According to r²SCAN+rVV10, the reaction S-S + CH3OH → S-OCH3 + H-S of one molecule with one S-S bond in amorphous GeS2 (at one 2.06 Å bond picked for a low product, with the attacked S bonded to 1 S and 1 Ge, and the leaving S to 1 S and 1 Ge at an angle of 95° to the bond, with the molecule beside it, before it reacts) (remark: a learned potential made the glass) has a net charge on the attacked S by Bader partitioning of -0.28 e, a net Bader charge on the departing S of -0.34 e, a partial charge (Bader) on the molecule's O of -1.17 e and an AIM charge on the hydrogen atom being transferred of 0.60 e.